With HSE06-D3(BJ)//r2SCAN+rVV10 with a CCSD(T) cluster correction, we obtain for the etch step (*Si)(*SiH)2Si(OCH3) + HCl(g) → (*Si)(*SiH)SiCl(OCH3) + *SiH2 (HCl breaking the Si-Si chain bond) on Si(110) with a monolayer of H (one on each outermost Si atom) (simulation cell of 1.25 nm²) (remark: r2SCAN+rVV10 missed its lab check on barriers) an E(TS) − E(adsorbed reactants) of 1.84 eV, a ΔETS vs. isolated reactants of 1.65 eV, a reverse activation barrier of 1.37 eV and an overall activation energy (maximum energy increase from any state to any subsequent state) of 1.84 eV.
Calculations on the reaction O-H* + O-SiHMe(OEt)* → (O)2SiHMe* + EtOH (later ligand exchange; following O-H* + SiHMe(OEt)2 → O-SiHMe(OEt)* + EtOH; the grafted Si is bonded to one O of the surface) on amorphous SiO2 with 4.1 OH per nm² (1.45 nm² cell) with RPBE//r2SCAN+rVV10 (remark: r2SCAN+rVV10 missed its lab check on barriers; one patch of a glass that a learned potential made; the reference surface relaxed to a lower form) yield a reaction barrier of 1.47 eV and a reverse energy barrier from the product state before desorption of 1.11 eV.
Calculations on the etch step (*N)SiF3 + HCl(g) + NH3(g) → *NH + NH3(g) + SiClF3(g) (HCl breaking the last Si-N back bond, with NH3 as the proton's relay; once the site has reacted with 2 HF) on β-Si3N4(0001) with 6.0 NH2 and 6.0 NH per nm² (1.50 nm² cell) with HSE06-D3(BJ)//r2SCAN+rVV10 with a CCSD(T) cluster correction (remark: r2SCAN+rVV10 missed its lab check on barriers; a higher saddle may lie on the way; a proton is already shared or passed in the adsorbed state) yield an E(TS) − E(adsorbed reactants) of 1.36 eV and an overall barrier height (greatest energy of any state above any preceding one, desorption steps included) of 1.36 eV.
Calculations on the etch step (*Ge)2(*GeH)GeCl + H2O(g) → (*Ge)2GeCl(OH) + *GeH2 (H2O breaking the Ge-Ge dimer bond) on H/Ge(100)-(2×1) with H-Ge-Ge-H dimers (simulation cell of 1.28 nm²) with HSE06-D3(BJ)//r2SCAN+rVV10 with a ωB97M-V cluster correction (remark: r2SCAN+rVV10 missed its lab check on barriers) yield an E(TS) − E(adsorbed reactants) of 1.34 eV, a ΔETS vs. isolated reactants of 1.07 eV and a reverse activation barrier of 1.20 eV.
With r2SCAN+rVV10, we obtain for the ligand transfer O* + Hacnac → O-H* + acnac* (acnac = 4-iminopent-2-en-2-olate), which hands acnac to a top Al atom (originally bonded to 3 O) on clean surface of amorphous Al2O3 (surface area of 1.11 nm² per cell) (remark: not checked against measurements; one patch of a glass that a learned potential made) a forward activation barrier starting from the adsorbed reactant of 0.21 eV, a ΔETS (relative to the separated reactants) of -1.94 eV, a reverse activation barrier, Ea,rev of 0.54 eV and an overall energy barrier (largest energy rise from any state to any later state) of 0.21 eV.
With RPBE//r2SCAN+rVV10, we obtain for the reaction AlCl3(g) + NH2* → NH(AlCl2)* + HCl(g) (exchange with a surface group; the two bonds swap partners) at a surface In atom on otherwise clean InN(10-10) (a neighbouring N bears H, 1.61 nm² cell) (remark: not checked against measurements; a higher saddle may lie on the way; other bonds change too; the surface rearranged as it relaxed) a ΔE‡ (from an intermediate) of 2.00 eV, an energy of the transition state above the separated reactants of -0.82 eV, a reverse activation barrier, largest minimum-to-saddle rise of 1.57 eV and an overall kinetic barrier for reaction and desorption (largest cumulative climb between any state and a later one) of 2.17 eV.
Calculations on the etch step (*Ge)GeF3 + H(g) → *Ge• + GeHF3(g) (H• breaking the last Ge-Ge back bond; once the site has reacted with 2 F2) on Si0.5Ge0.5(100)-(2×1) surface, each dimer atom capped by one F (surface area of 1.22 nm² per cell) with r2SCAN+rVV10 (remark: this method missed its lab check on barriers; no saddle was found; one random arrangement of the alloy; semilocal DFT tends to lower or remove radicals' barriers) yield a barrier height measured from the initial state of the reaction path of 0.00 eV.
With HSE06-D3(BJ)//r2SCAN+rVV10, we obtain for the ligand transfer F* + Ga(NMe2)3 → NMe2* + GaF(NMe2)2, which hands NMe2 to the added Al atom (originally bonded to 5 F) on (01-12) face of α-AlF3 after addition of one AlF3 formula unit (surface area of 1.92 nm² per cell) (remark: r2SCAN+rVV10 missed its lab check on barriers; a higher saddle may lie on the way; the saddle may be that of another motion) a forward activation barrier starting from the adsorbed reactant of 1.51 eV, a ΔETS (relative to the separated reactants) of -0.60 eV and a transition-state energy relative to the adsorbed products of 1.55 eV.